La6Ag2Au (space group P-3m1); r²SCAN; computed band gap 0.00 eV
LiTl2AsBr6 (space group R-3); HSE06; computed band gap 3.22 eV
K3AsSe3 (space group P2_13); r2SCAN+rVV10; computed band gap 2.41 eV
paratellurite (TeO2); HSE06; computed band gap 4.15 eV; vs observed: optical gap = 3.75 eV (α)